Computed values

[PBEsol] trigonal AuCuSn₂ (space group P3̄m1), (101̄0) slab, film thickness 7.3 Å: surface energy σ = 0.8 J m-2
[r2SCAN] monoclinic PbS₃Sr₂ (space group C2/c): formation energy = -1.9 eV per atom
[r2SCAN+rVV10] triclinic MnS₄Sb₂ (space group P1̄), phosphorus substituting for sulfur (site 4 of 4), substituted fraction x = 1/16 (remark: not the ground state): mean dopant-site bond length (CN = 3) = 2.569 Å, ΔV_atom/V_atom = -1.468 %
[HISS] monoclinic Al₄Co₃Ni₂Ru₃ (space group P2/m), (100) slab, film thickness 12.1 Å (remark: doubtful): work function Φ = 4.5 eV